DFT results

single ruthenium adatom on Cu(111) whose surface layer is a quarter In / transition-state theory on r2SCAN+rVV10 (remark: not checked against measurements; functionals disagree on its spin; the added element's arrangement is assumed; the prefactor is assumed, and may be tenfold off) / rate per path of exchange with a surface atom (25 °C) 0.00037 s⁻¹ / rate per path of exchange with a surface atom (100 °C) 0.56 s⁻¹ / rate per path of exchange with a surface atom (250 °C) 2400 s⁻¹ / rate per path of exchange with a surface atom (400 °C) 240000 s⁻¹
single Cu_ad on Cu-substituted Mo(110) (top-layer Cu atomic fraction 0.25) / transition-state theory on r2SCAN+rVV10 (remark: not checked against measurements; a lower route may have been missed; the added element's arrangement is assumed; the prefactor is assumed, and may be tenfold off) / rate per path of exchange with a surface atom (25 °C) 1.2e-05 s⁻¹ / rate per path of exchange with a surface atom (100 °C) 0.036 s⁻¹ / rate per path of exchange with a surface atom (250 °C) 340 s⁻¹ / rate per path of exchange with a surface atom (400 °C) 55000 s⁻¹
single copper adatom on Ru(0001) whose surface layer is a quarter Pb / transition-state theory on r2SCAN+rVV10 with PBEsol's prefactor (remark: not checked against measurements; the slab's magnetism may be an artefact; the added element's arrangement is assumed; the prefactor is assumed, and may be tenfold off) / rate per path of exchange with a surface atom (25 °C) 7.7e-08 s⁻¹ / rate per path of exchange with a surface atom (100 °C) 0.00075 s⁻¹ / rate per path of exchange with a surface atom (250 °C) 26 s⁻¹ / rate per path of exchange with a surface atom (400 °C) 8700 s⁻¹
single ruthenium adatom on W(110) whose surface layer is a quarter Pd / transition-state theory on RPBE with r2SCAN+rVV10's prefactor (remark: not checked against measurements; the added element's arrangement is assumed; the prefactor is assumed, and may be tenfold off) / rate per path of exchange with a surface atom (25 °C) 2e-10 s⁻¹ / rate per path of exchange with a surface atom (100 °C) 5.5e-06 s⁻¹ / rate per path of exchange with a surface atom (250 °C) 0.61 s⁻¹ / rate per path of exchange with a surface atom (400 °C) 390 s⁻¹
isolated Ir adatom on Ir(111) with in-surface Ga at a concentration of 1/4 ML / transition-state theory on PBEsol with r2SCAN+rVV10's prefactor (remark: not checked against measurements; the added element's arrangement is assumed; the prefactor is assumed, and may be tenfold off) / rate per path of exchange with a surface atom (25 °C) 40 s⁻¹ / rate per path of exchange with a surface atom (100 °C) 6200 s⁻¹ / rate per path of exchange with a surface atom (250 °C) 1.9e+06 s⁻¹ / rate per path of exchange with a surface atom (400 °C) 4.6e+07 s⁻¹